optB88-vdW//r²SCAN+rVV10 run on amorphous HfO2 with 6.7 OH per nm², reaction O-H* + Hf(MeCp)2Me(OMe) → O-Hf(MeCp)2(OMe)* + CH4 (Hf(MeCp)2Me(OMe) = methoxo(methyl)bis(methylcyclopentadienyl)hafnium) at a full inhibitor layer of ethanol (bound by EtOH + OH* → C2H5O* + H2O; 5.9 per nm²), 1.19 nm² cell (remark: not checked against measurements; a higher saddle may lie on the way; a surface atom is drawn up, over an unknown barrier; an unconfirmed saddle; one patch of a glass that a learned potential made) finished: ΔE‡ relative to the separated reactants = 2.23 eV, transition-state energy relative to the adsorbed state = 3.37 eV, shift of the transition-state energy by the inhibitor, inhibited less uninhibited surface, each at its best site = 2.88 eV